DFT results

thermal ALD of Mo on Mo(110) from MoO2Cl2, then Zn(C2H5)2, doses: 10 Pa for 2 s then 100 Pa for 10 s, with 5 s purges | a mean-field microkinetic model on optB88-vdW//rev-vdW-DF2 (worse than guessing on published processes) (remark: this model missed its lab check; saturation is unsure, as dense layers rebuild the surface; no growth of Mo, with solid C favoured; that may be false, as this functional puts deposition too far uphill; not yet steady) | net growth per cycle (GPC) of Mo at 400 °C 0.00 atoms/nm²
thermal ABC-type ALD of Mo₃Si (A = MoI₄, B = SiCl₄, C = H₂) on Si-terminated Mo₃Si(110), doses: 10 Pa for 2 s then 100 Pa for 10 s then 100 Pa for 10 s, with 5 s purges | a mean-field microkinetic model on rev-vdW-DF2 (worse than guessing on published processes) (remark: this model missed its lab check; growth from the precursor alone may be false; by-products leave only because the model's crowding weakens their binding; unlimited, CVD-like growth from an endless supply of gas, off the film's composition, with solid MoI2 favoured) | net growth per cycle (GPC) of Mo at 300 °C 300 atoms/nm² | net growth per cycle (GPC) of Si at 300 °C 1.9 atoms/nm²
thermal ALD of MoSi2 on Si-terminated tetragonal MoSi2(112) from Mo(N(CH3)2)4, then SiH4, then H2, doses: 10 Pa for 2 s then 100 Pa for 10 s then 100 Pa for 10 s, with 5 s purges | a mean-field microkinetic model on rev-vdW-DF2 (worse than guessing on published processes) (remark: this model missed its lab check; growth from the precursor alone may be false; the model has no sink for the precursor's carbon, so any that stays limits growth; no growth of MoSi2, with solid Si3N4 favoured; that may be false, as this functional puts deposition too far uphill) | net growth per cycle (GPC) of Mo at 100 °C 0.00 atoms/nm² | net growth per cycle (GPC) of Si at 100 °C 0.00 atoms/nm²